Simulation summary

## reaction Ru(cymene)(tmm)* → Ru(cyclo[C(CH(CH3)2)CHCHC(CH2)CHCH])(tmm)* + H* on Ru(0001) precovered with 5.0 H per nm², 1.59 nm² cell, cymene: p-cymene, tmm: trimethylenemethane
harmonic transition-state theory on r2SCAN+rVV10//rev-vdW-DF2 results
remark: the same calculation in rev-vdW-DF2 missed its lab check on clean surfaces' barriers; the search may have missed a lower arrangement of the layer; may be too fast, as any rise to the separated fragments isn't counted
base-10 logarithm of the forward reaction rate constant in s⁻¹ at 200 °C: 11.2
base-10 logarithm of the forward reaction rate constant in s⁻¹ at 300 °C: 11.5
base-10 logarithm of the forward reaction rate constant in s⁻¹ at 400 °C: 11.8

## reaction of adsorbed Cp with adsorbed atomic O to form adsorbed cyclo[CCHCHCHCH] and adsorbed OH on Mo(321)
harmonic transition-state theory on RPBE//rev-vdW-DF2 results
base-10 logarithm of the per-site forward rate constant in s⁻¹ at 200 °C and unit coverages: 2.3
base-10 logarithm of the per-site forward rate constant in s⁻¹ at 300 °C and unit coverages: 4.1
base-10 logarithm of the per-site forward rate constant in s⁻¹ at 400 °C and unit coverages: 5.4
log10 kb (s⁻¹ per site, unit coverages) at 300 °C: 7.5